Computed values

Q: What does DFT (r2SCAN) give for IrPt3Si2(1 1 1) surface (P-4m2)?
A: The surface energy γ is 2.16 J/m^2.

Q: What does DFT (r2SCAN) give for Sc3SiB5 (Imma)?
A: The E_form is -0.78 eV atom⁻¹.